Simulation summary

formula  symmetry  method  amount by which the random phase approximation underestimates the cohesive energy [eV atom⁻¹]
Ba2OTe  P4/nmm  derived from diffusion Monte Carlo on cohesion (with LDA's fixed nodes) and from the RPA on formation and cohesion (on r2SCAN's orbitals)  0.12
olivine-type calcium thiosilicate  -  derived from diffusion Monte Carlo on cohesion (with LDA's fixed nodes) and from the RPA on formation and cohesion (on r2SCAN's orbitals)  0.32
SrSbF5  #57  derived from diffusion Monte Carlo on cohesion (with LDA's fixed nodes) and from the RPA on formation and cohesion (on r2SCAN's orbitals)  0.18
CaMgTe2  #166  derived from diffusion Monte Carlo on cohesion (with LDA's fixed nodes) and from the RPA on formation and cohesion (on r2SCAN's orbitals)  0.25
BaSbO2I  Cmcm  derived from diffusion Monte Carlo on cohesion (with LDA's fixed nodes) and from the RPA on formation and cohesion (on r2SCAN's orbitals)  0.11
wurtzite-derived Mg2SbN3  -  derived from diffusion Monte Carlo on cohesion (with LDA's fixed nodes) and from the RPA on formation and cohesion (on r2SCAN's orbitals)  0.18
NaAlTe2  #140  derived from diffusion Monte Carlo on cohesion (with LDA's fixed nodes) and from the RPA on formation and cohesion (on r2SCAN's orbitals)  0.15
Ba3Sr4O7  #166  derived from diffusion Monte Carlo on cohesion (with LDA's fixed nodes) and from the RPA on formation and cohesion (on r2SCAN's orbitals)  0.16